Calculated properties

## LaRuCuGa2 (P4/nmm, No. 129)
r²SCAN results
remark: metallic, and in good metals electrons carry most of the heat
Pugh's ratio B/G: 2.82
longitudinal acoustic velocity: 4.18 km/s
shear sound velocity: 2.05 km/s
Debye sound velocity v_D: 2.30 km/s
Debye characteristic temperature: 258 K
minimum phonon thermal conductivity: 0.65 W m⁻¹ K⁻¹

## SrMn6Ge6 (Cmmm, No. 65)
r²SCAN results
remark: metallic, and in good metals electrons carry most of the heat
Pugh's ratio B/G: 1.57
longitudinal acoustic velocity: 4.21 km/s
shear sound velocity: 2.47 km/s
Debye sound velocity v_D: 2.73 km/s
Debye characteristic temperature: 317 K
minimum phonon thermal conductivity: 0.77 W m⁻¹ K⁻¹

## CrTiSbO6 (P4_2nm, No. 102)
r²SCAN+U results
Pugh's ratio B/G: 1.95
longitudinal acoustic velocity: 8.30 km/s
shear sound velocity: 4.58 km/s
Debye sound velocity v_D: 5.10 km/s
Debye characteristic temperature: 689 K
minimum phonon thermal conductivity: 2.0 W m⁻¹ K⁻¹

## VFeRhIr (I-4m2)
r²SCAN results
remark: metallic, and in good metals electrons carry most of the heat
Pugh's ratio B/G: 1.97
longitudinal acoustic velocity: 5.70 km/s
shear sound velocity: 3.14 km/s
Debye sound velocity v_D: 3.50 km/s
Debye characteristic temperature: 439 K
minimum phonon thermal conductivity: 1.2 W m⁻¹ K⁻¹

## LaIn(AsO4)2 (I-4, No. 82)
r²SCAN results
Pugh's ratio B/G: 3.67
longitudinal acoustic velocity: 5.70 km/s
shear sound velocity: 2.55 km/s
Debye sound velocity v_D: 2.88 km/s
Debye characteristic temperature: 373 K
minimum phonon thermal conductivity: 1.1 W m⁻¹ K⁻¹

## GaSn2Bi (I-42d, No. 122)
r²SCAN+rVV10 results
remark: metallic, and in good metals electrons carry most of the heat
Pugh's ratio B/G: 2.01
longitudinal acoustic velocity: 3.37 km/s
shear sound velocity: 1.85 km/s
Debye sound velocity v_D: 2.06 km/s
Debye characteristic temperature: 190 K
minimum phonon thermal conductivity: 0.38 W m⁻¹ K⁻¹

## Na3H5Se4O16 (P-1, No. 2)
r²SCAN results
Pugh's ratio B/G: 1.60
longitudinal acoustic velocity: 3.84 km/s
shear sound velocity: 2.24 km/s
Debye sound velocity v_D: 2.49 km/s
Debye characteristic temperature: 319 K
minimum phonon thermal conductivity: 0.86 W m⁻¹ K⁻¹

## ordered Ba1.5Sr0.5MgTeO6 (R3m, No. 160)
r²SCAN results
Pugh's ratio B/G: 1.55
longitudinal acoustic velocity: 6.18 km/s
shear sound velocity: 3.64 km/s
Debye sound velocity v_D: 4.03 km/s
Debye characteristic temperature: 508 K
minimum phonon thermal conductivity: 1.3 W m⁻¹ K⁻¹

## Ba2ScO3Br (P4/nmm)
r²SCAN results
Pugh's ratio B/G: 1.54
longitudinal acoustic velocity: 4.33 km/s
shear sound velocity: 2.55 km/s
Debye sound velocity v_D: 2.83 km/s
Debye characteristic temperature: 312 K
minimum phonon thermal conductivity: 0.72 W m⁻¹ K⁻¹

## Y6RuIr5 (Immm, No. 71)
r²SCAN results
remark: metallic, and in good metals electrons carry most of the heat
Pugh's ratio B/G: 2.74
longitudinal acoustic velocity: 4.28 km/s
shear sound velocity: 2.12 km/s
Debye sound velocity v_D: 2.38 km/s
Debye characteristic temperature: 262 K
minimum phonon thermal conductivity: 0.65 W m⁻¹ K⁻¹

## SrTaON2 (C2/m, No. 12)
r²SCAN results
Pugh's ratio B/G: 2.53
longitudinal acoustic velocity: 5.39 km/s
shear sound velocity: 2.74 km/s
Debye sound velocity v_D: 3.07 km/s
Debye characteristic temperature: 363 K
minimum phonon thermal conductivity: 0.96 W m⁻¹ K⁻¹

## Ca4AuIn3 (P4/mmm, No. 123)
r²SCAN results
remark: metallic, and in good metals electrons carry most of the heat
Pugh's ratio B/G: 1.90
longitudinal acoustic velocity: 3.63 km/s
shear sound velocity: 2.02 km/s
Debye sound velocity v_D: 2.25 km/s
Debye characteristic temperature: 223 K
minimum phonon thermal conductivity: 0.47 W m⁻¹ K⁻¹

## Ta3Cr8In (P3m1, No. 156)
r²SCAN results
remark: metallic, and in good metals electrons carry most of the heat
Pugh's ratio B/G: 2.64
longitudinal acoustic velocity: 5.77 km/s
shear sound velocity: 2.90 km/s
Debye sound velocity v_D: 3.25 km/s
Debye characteristic temperature: 404 K
minimum phonon thermal conductivity: 1.1 W m⁻¹ K⁻¹

## Mg3Rh3As (R-3m)
r²SCAN results
remark: metallic, and in good metals electrons carry most of the heat
Pugh's ratio B/G: 2.15
longitudinal acoustic velocity: 5.43 km/s
shear sound velocity: 2.91 km/s
Debye sound velocity v_D: 3.25 km/s
Debye characteristic temperature: 384 K
minimum phonon thermal conductivity: 0.98 W m⁻¹ K⁻¹

## Fe2Pt3Zn (P4/mmm, No. 123)
r²SCAN results
remark: metallic, and in good metals electrons carry most of the heat
Pugh's ratio B/G: 2.49
longitudinal acoustic velocity: 4.63 km/s
shear sound velocity: 2.37 km/s
Debye sound velocity v_D: 2.66 km/s
Debye characteristic temperature: 328 K
minimum phonon thermal conductivity: 0.90 W m⁻¹ K⁻¹

## LaMnO4 (I4_1/amd, No. 141)
r²SCAN+U results
Pugh's ratio B/G: 3.47
longitudinal acoustic velocity: 5.70 km/s
shear sound velocity: 2.60 km/s
Debye sound velocity v_D: 2.93 km/s
Debye characteristic temperature: 354 K
minimum phonon thermal conductivity: 1.0 W m⁻¹ K⁻¹

## Gd3Ni7B2 (P6_3/mmc, No. 194)
r²SCAN results
remark: metallic, and in good metals electrons carry most of the heat
Pugh's ratio B/G: 2.04
longitudinal acoustic velocity: 5.00 km/s
shear sound velocity: 2.72 km/s
Debye sound velocity v_D: 3.04 km/s
Debye characteristic temperature: 382 K
minimum phonon thermal conductivity: 1.0 W m⁻¹ K⁻¹

## La3Ni2Rh2As4 (P-3m1, No. 164)
r²SCAN results
remark: metallic, and in good metals electrons carry most of the heat
Pugh's ratio B/G: 2.44
longitudinal acoustic velocity: 4.72 km/s
shear sound velocity: 2.43 km/s
Debye sound velocity v_D: 2.72 km/s
Debye characteristic temperature: 296 K
minimum phonon thermal conductivity: 0.71 W m⁻¹ K⁻¹

## TbCuSi (P6_3/mmc, No. 194)
r²SCAN results
remark: metallic, and in good metals electrons carry most of the heat
Pugh's ratio B/G: 1.67
longitudinal acoustic velocity: 4.96 km/s
shear sound velocity: 2.86 km/s
Debye sound velocity v_D: 3.18 km/s
Debye characteristic temperature: 357 K
minimum phonon thermal conductivity: 0.85 W m⁻¹ K⁻¹

## Ca3Ag2Ga9 (Immm, No. 71)
r²SCAN results
remark: metallic, and in good metals electrons carry most of the heat
Pugh's ratio B/G: 1.51
longitudinal acoustic velocity: 4.59 km/s
shear sound velocity: 2.72 km/s
Debye sound velocity v_D: 3.01 km/s
Debye characteristic temperature: 335 K
minimum phonon thermal conductivity: 0.78 W m⁻¹ K⁻¹

## C17H13AgClN3O4S (P-1)
r²SCAN+rVV10 results
Pugh's ratio B/G: 2.52
longitudinal acoustic velocity: 4.17 km/s
shear sound velocity: 2.13 km/s
Debye sound velocity v_D: 2.38 km/s
Debye characteristic temperature: 329 K
minimum phonon thermal conductivity: 1.0 W m⁻¹ K⁻¹

## CaLaIr4Ga4 (P4/mmm, No. 123)
r²SCAN results
remark: metallic, and in good metals electrons carry most of the heat
Pugh's ratio B/G: 2.27
longitudinal acoustic velocity: 4.21 km/s
shear sound velocity: 2.21 km/s
Debye sound velocity v_D: 2.48 km/s
Debye characteristic temperature: 279 K
minimum phonon thermal conductivity: 0.69 W m⁻¹ K⁻¹

## TaIr4Al3 (P4/mmm)
r²SCAN results
remark: metallic, and in good metals electrons carry most of the heat
Pugh's ratio B/G: 1.79
longitudinal acoustic velocity: 5.51 km/s
shear sound velocity: 3.11 km/s
Debye sound velocity v_D: 3.46 km/s
Debye characteristic temperature: 428 K
minimum phonon thermal conductivity: 1.1 W m⁻¹ K⁻¹

## Mn5Ti(PO4)6 (P1, No. 1)
r²SCAN+U results
Pugh's ratio B/G: 2.43
longitudinal acoustic velocity: 7.75 km/s
shear sound velocity: 4.00 km/s
Debye sound velocity v_D: 4.47 km/s
Debye characteristic temperature: 579 K
minimum phonon thermal conductivity: 1.7 W m⁻¹ K⁻¹

## Zr3Co2Ga4 (P-6, No. 174)
r²SCAN results
remark: metallic, and in good metals electrons carry most of the heat
Pugh's ratio B/G: 1.94
longitudinal acoustic velocity: 5.52 km/s
shear sound velocity: 3.05 km/s
Debye sound velocity v_D: 3.40 km/s
Debye characteristic temperature: 401 K
minimum phonon thermal conductivity: 1.0 W m⁻¹ K⁻¹

## Ag2HgSiSeS3 (Cm)
r²SCAN results
Pugh's ratio B/G: 3.42
longitudinal acoustic velocity: 3.66 km/s
shear sound velocity: 1.68 km/s
Debye sound velocity v_D: 1.89 km/s
Debye characteristic temperature: 198 K
minimum phonon thermal conductivity: 0.48 W m⁻¹ K⁻¹

## Ba3Cr2NbO9 (P-3m1, No. 164)
r²SCAN+U results
remark: metallic, and in good metals electrons carry most of the heat
Pugh's ratio B/G: 1.60
longitudinal acoustic velocity: 6.93 km/s
shear sound velocity: 4.05 km/s
Debye sound velocity v_D: 4.49 km/s
Debye characteristic temperature: 572 K
minimum phonon thermal conductivity: 1.5 W m⁻¹ K⁻¹

## BaIrAl4 (Pmma, No. 51)
r²SCAN results
remark: metallic, and in good metals electrons carry most of the heat
Pugh's ratio B/G: 1.47
longitudinal acoustic velocity: 4.56 km/s
shear sound velocity: 2.72 km/s
Debye sound velocity v_D: 3.02 km/s
Debye characteristic temperature: 322 K
minimum phonon thermal conductivity: 0.72 W m⁻¹ K⁻¹

## C12H12CdN10O2 (P21/c)
r²SCAN+rVV10 results
Pugh's ratio B/G: 2.48
longitudinal acoustic velocity: 4.50 km/s
shear sound velocity: 2.30 km/s
Debye sound velocity v_D: 2.58 km/s
Debye characteristic temperature: 362 K
minimum phonon thermal conductivity: 1.1 W m⁻¹ K⁻¹

## Ta2Ni3Pt2 (C2/m, No. 12)
r²SCAN results
remark: metallic, and in good metals electrons carry most of the heat
Pugh's ratio B/G: 2.90
longitudinal acoustic velocity: 4.83 km/s
shear sound velocity: 2.35 km/s
Debye sound velocity v_D: 2.64 km/s
Debye characteristic temperature: 328 K
minimum phonon thermal conductivity: 0.92 W m⁻¹ K⁻¹

## Ba2InGa4Ge3 (P-4m2)
r²SCAN results
remark: metallic, and in good metals electrons carry most of the heat
Pugh's ratio B/G: 2.34
longitudinal acoustic velocity: 3.64 km/s
shear sound velocity: 1.90 km/s
Debye sound velocity v_D: 2.12 km/s
Debye characteristic temperature: 219 K
minimum phonon thermal conductivity: 0.50 W m⁻¹ K⁻¹

## FeNi6Au (P4/mmm)
r²SCAN results
remark: metallic, and in good metals electrons carry most of the heat
Pugh's ratio B/G: 2.31
longitudinal acoustic velocity: 5.44 km/s
shear sound velocity: 2.85 km/s
Debye sound velocity v_D: 3.19 km/s
Debye characteristic temperature: 420 K
minimum phonon thermal conductivity: 1.2 W m⁻¹ K⁻¹